Crystal, Space group, Case, Theory, Remark, Result
GaCuTeO6, "P42nm, #102", temperature: 300, Boltzmann equation in r²SCAN+U, -, "mean phonon Γ/ω (r2SCAN+U, 300 K) 0.9 %; κC/(κP + κC) at T = 300 K (r2SCAN+U phonon BTE) 1.57 %"
LiAgGeF6, P-31c, "wavelength: 193, thickness: 2000, diameter: 50, bias: 3, gap: HSE06, bands: semilocal, hole mobility: 0.68", a device simulation on DFT inputs, with an input set by hand, hole mobility in the photodiode 0.7 cm²/(V s)
ordered Ba0.5Ca0.5HfO3, "I4mm, #107", -, r²SCAN+rVV10, -, D_calc 7.41 g/cm^3; energy above the convex hull of competing phases 82 meV/atom; energy of cohesion 7.13 eV atom⁻¹
Cd4SeS3, Pmn21, -, DD-r²SCANH with spin-orbit coupling, -, calculated bandgap 2.44 eV